{"formula": "RuO4 adsorbed on dehydrated a-SiO2 with strained, exposed Si sites and a free OH density of 1.4 nm⁻²", "case": "adsorbed without dissociation, 0.69/nm²", "xc": "HSE06-D3//r2SCAN+rVV10", "remark": "the same calculation in r2SCAN+rVV10 missed its lab check; one small patch, and a learned potential made the glass; the surface is metastable, as it has a lower form", "E_ad (negative values indicate attraction to the surface) [eV]": -0.76}
{"formula": "HfCp2Me2 adsorbed on Si(100)-(2×1), with one Cl on each dimer atom", "case": "coverage 0.85 per nm², intact", "xc": "RPBE-D3//r2SCAN+rVV10", "remark": "not checked against measurements; at best metastable, as a reacted form is lower in r2SCAN+rVV10", "E_ad (negative values indicate attraction to the surface) [eV]": -0.47}
{"formula": "ZrCl4/hydroxylated α-Al2O3(0001), bridging OH density 15.3 nm⁻²", "case": "adsorbed without dissociation, 0.73/nm²", "xc": "ωB97M-V//r2SCAN+rVV10", "remark": "not checked against measurements", "E_ad (negative values indicate attraction to the surface) [eV]": -2.88}